Computed values

SiO2 on a Si(001) substrate, Si dangling bond (backed by three Si, a model of the Pb1 centre) with As in place of the Si near the interface, Si side of interface 2, d = 0.7 Å / HISS (remark: one site in one model; not checked against measurements) / passivation reaction energy (negative if exothermic) exchanging atoms with grey As and Si (Fermi level at mid-gap of Si) -1.52 eV
the aqueous cleavage of the Si-N bond of Si(NH2)2(OH)-NHSiH3 (a cluster model of silicon nitride) by water (helped by NH4⁺), 3 further explicit waters, etchant at 1 mol/L, an alternative to the lowest path found, associative path / ωB97M-V/SMD//B3LYP-D4 (remark: this method missed its lab check; a structure keeps a stray imaginary mode; ωB97M-V's Si-N barriers are far below those from measured etch rates) / Gibbs energy barrier at 25 °C (largest rise from the reactants or any minimum reached first) 43.6 kJ/mol
gas-phase dissociation InH(OiPr) → InH + OiPr / ωB97M-V//ωB97X-D3(BJ) (remark: not checked against measurements) / bond dissociation energy at 0 K 1.87 eV
zinc monoxide (ZnO) in P6_3mc, B4 structure, fully relaxed (pure) shear in the (11-20)[0001] system / r²SCAN (remark: past the first instability in r2SCAN) / strain energy (at 28% shear strain) 108.7 meV/atom / strain energy (at 29.4% shear strain) 118.8 meV/atom / strain energy (at 31.5% shear strain) 133.3 meV/atom / strain energy (at 35% shear strain) 137.7 meV/atom
amorphous Al2O3 with 7.2 OH per nm², MoCl5 adsorbed on a full inhibitor layer of ethanethiol (bound by EtSH + OH* → C2H5S* + H2O; 4.5 per nm²), 1.11 nm² cell / optB88-vdW//r2SCAN+rVV10 (remark: not checked against measurements; one patch of a glass that a learned potential made; the slab has a lower form) / molecular adsorption energy (negative if bound) -1.27 eV
silicon–oxygen bond rupture by OH⁻ together with N(CH3)4⁺ in water for the Si(CH3)(OH)2–OSiH3 cluster representing a low-k organosilicate, 3 more waters included explicitly, 1 mol dm⁻³ etchant with its components already associated, proceeds associatively / PBE0-D3(BJ)/SMD//B3LYP-D4 (remark: this method missed its lab check) / Gibbs energy of the reactant complex relative to the separated reactants (25 °C) -19.4 kJ/mol / Gibbs energy of the first transition state relative to the separated reactants (Si-O forms, 25 °C) 46.5 kJ/mol / Gibbs energy of the intermediate relative to the separated reactants (adduct, 25 °C) 30.2 kJ/mol / Gibbs energy of the second transition state relative to the separated reactants (Si-O breaks, 25 °C) 34.2 kJ/mol / Gibbs energy of the product complex relative to the separated reactants (25 °C) -29.4 kJ/mol
polar orthorhombic (Pca21) Hf0.5Zr0.5O2 with Nd on 12.5% of the cation sites and compensating vacancies on 3.12% of the O sites, stress-free, one quasi-random Hf14Zr14Nd4O62 cell / LDA (remark: not checked against measurements) / lattice constant a 5.222 Å / lattice constant b 5.057 Å / lattice constant c 5.104 Å
gaseous VO(OH)3⁻, doublet, anion of: trihydroxooxovanadium / ωB97X-D3(BJ) / Hirshfeld charge on the V atom 0.40 e / Hirshfeld charge on the lone O on the central V -0.47 e / least positive Hirshfeld charge on one hydroxo ligand -0.32 e / most positive Hirshfeld charge on one hydroxo ligand -0.29 e / Hirshfeld spin population on the V atom 0.96 / Hirshfeld spin population on the lone O on the central V -0.05
first transition state in the aqueous cleavage of the Si-O bond of Si(C3H7)(OH)2-OSiH3 (a cluster model of a low-k film or a silane's monolayer) by water, 3 further explicit waters, in pure water, associative path; at this point: Si-O forms and 2 H transfers / B3LYP-D4/C-PCM / Si-O distance (bond to the leaving group) 1.774 Å / magnitude of the imaginary frequency 705 cm-1 / Si-O distance (forming bond) 1.845 Å / angle between the forming bond and the bond to the leaving group 173 degrees
CH3F adsorbed on Ni-terminated δ-Ni2Si(100) (axes b < a < c) / rev-vdW-DF2 (remark: this method missed its lab check) / adsorption energy (negative if bound) -0.37 eV / formation energy (against CH4(g), HF(g) and H2(g)) 0.74 eV
Si(100)-(2×1)-H phase with all dimers doubly occupied as H–Si–Si–H, band of the Si-Si stretch of Si bonded to three C and Si (mixed with the motion of the slab's own bonds; one mode per cell) at the reacting site after the step Si-H* + SiMe3(NMe2) → Si-SiMe3* + HNMe2, lateral cell size 1.2 nm² / r2SCAN+rVV10 (remark: the product may have lower forms) / mean length of the stretching bonds 2.374 Å / Cartesian force constant between the bond's two atoms (along the bond) 7.8 eV/Å²
gas-phase dissociation ZnEt(iBu)⁺ → Zn(iBu) + C2H5⁺ / ωB97M-V//ωB97X-D3(BJ) (remark: not checked against measurements) / dissociation energy at 0 K 2.76 eV